crystal & symmetry & system & method & remark & result \\
\hline
In2Se3-tet/CdI$_2$ heterobilayer & - & - & r2SCAN+rVV10 & - & interface dipole energy 0.045 eV \\
ThNI & No. 129 & substitutional Y on the Th site, optimal growth conditions for forming the defect & r2SCAN+rVV10 with HSE06 band edges & further charges may be stable & defect formation energy of the +2 charge state for E$_F$ at the valence band edge -0.07 eV \\
AlW$_2$V$_2$ & No. 12 & - & DFT (r2SCAN) & - & single-crystal elastic constant C35 -5.8 GPa \\
RhSr$_2$N & No. 123 & - & r2SCAN+rVV10 & - & Sr 4d contribution to N(E$_F$) in states per eV per Sr atom 0.48; Rh 4d contribution to N(E$_F$) in states per eV per Rh atom 0.39; N 2p contribution to N(E$_F$) in states per eV per N atom 0.20 \\